r2SCAN+U run on CaNiRhO4 (C2/c) finished: size of the Ni NMR quadrupolar coupling CQ = 24.1 MHz, position of the highest-frequency peak in the nickel NQR spectrum = 13.1 MHz, electric field gradient (EFG) Vzz at rhodium nuclei = -11.6 ×10²¹ V/m², asymmetry parameter η of the Rh EFG tensor = 0.30
r2SCAN+rVV10 run on monoclinic KNaMoS4 (P21/m) finished: size of the Na NMR quadrupolar coupling CQ = 1.22 MHz, position of the highest-frequency peak in the sodium NQR spectrum = 0.628 MHz, electric field gradient (EFG) Vzz at molybdenum nuclei = 2.21 ×10²¹ V/m², asymmetry parameter η of the Mo EFG tensor = 0.48, size of the Mo NMR quadrupolar coupling CQ = 1.18 MHz, position of the highest-frequency peak in the molybdenum NQR spectrum = 0.339 MHz
DFT-r2SCAN run on triclinic LiTaO3 (P-1) finished: size of the Ta NMR quadrupolar coupling CQ = 730 MHz, position of the highest-frequency peak in the tantalum NQR spectrum = 155 MHz
DFT-r2SCAN run on tetragonal Ni14GeAs (P4/mmm) finished: size of the As NMR quadrupolar coupling CQ = 9.68 MHz, position of the highest-frequency peak in the arsenic NQR spectrum = 5.30 MHz
DFT-r2SCAN run on tetragonal Zr2Pd2Cu (P4/mbm) finished: size of the Pd NMR quadrupolar coupling CQ = 174 MHz, position of the highest-frequency peak in the palladium NQR spectrum = 49.6 MHz, electric field gradient (EFG) Vzz at copper nuclei = 2.85 ×10²¹ V/m², asymmetry parameter η of the Cu EFG tensor = 0.00, size of the Cu NMR quadrupolar coupling CQ = 15.2 MHz, position of the highest-frequency peak in the copper NQR spectrum = 7.59 MHz
DFT-r2SCAN run on tetragonal La2Au3Ga4Al (P-4m2) finished: size of the Al NMR quadrupolar coupling CQ = 7.96 MHz, position of the highest-frequency peak in the aluminum NQR spectrum = 2.39 MHz
DFT-r2SCAN run on monoclinic BaSrGeO4 (P21/m) finished: size of the Sr NMR quadrupolar coupling CQ = 46.6 MHz, position of the highest-frequency peak in the strontium NQR spectrum = 7.68 MHz, electric field gradient (EFG) Vzz at germanium nuclei = 2.13 ×10²¹ V/m², asymmetry parameter η of the Ge EFG tensor = 0.67, size of the Ge NMR quadrupolar coupling CQ = 10.1 MHz, position of the highest-frequency peak in the germanium NQR spectrum = 1.62 MHz
r2SCAN+rVV10 run on monoclinic K2NaPmBr6 (P21/c) finished: size of the Na NMR quadrupolar coupling CQ = 0.420 MHz, position of the highest-frequency peak in the sodium NQR spectrum = 0.224 MHz
DFT-r2SCAN run on monoclinic Sr2(CN2)Cl2 (C2/m) finished: size of the Cl NMR quadrupolar coupling CQ = 1.72 MHz, position of the highest-frequency peak in the chlorine NQR spectrum = 0.869 MHz
r2SCAN+rVV10 run on C14H11NO (P-1) finished: size of the N NMR quadrupolar coupling CQ = 3.16 MHz, position of the highest-frequency peak in the nitrogen NQR spectrum = 2.77 MHz
DFT-r2SCAN run on LaAu8Al4 (I4/mmm) finished: size of the Al NMR quadrupolar coupling CQ = 2.69 MHz, position of the highest-frequency peak in the aluminum NQR spectrum = 0.805 MHz
DFT-r2SCAN run on rhombohedral Zr2MnZn3 (R-3m) finished: size of the Mn NMR quadrupolar coupling CQ = 14.1 MHz, position of the highest-frequency peak in the manganese NQR spectrum = 4.23 MHz, electric field gradient (EFG) Vzz at zinc nuclei = 2.47 ×10²¹ V/m², asymmetry parameter η of the Zn EFG tensor = 0.93, size of the Zn NMR quadrupolar coupling CQ = 7.29 MHz, position of the highest-frequency peak in the zinc NQR spectrum = 1.95 MHz